Calculated properties

Q: What does DFT-HSE06 give for the (001) surface plane of orthorhombic Nb$_2$MoGe$_6$ (C222) (20.1 Å film)?
A: The density of states within about 0.2 eV of the Fermi energy is 0.416 states/eV per atom.